Computed values

When hexagonal Ti₂Hf (P6̄2m) is calculated with r²SCAN, the ΔEf is 0.03 eV/atom.
When hexagonal Ir₃Ru₃V₂ (P6̄m2) is calculated with DFT-LDA, the near-Fermi-level density of states (DOS, window half-width ≈ 0.2 eV) is 1.182 states/eV per atom.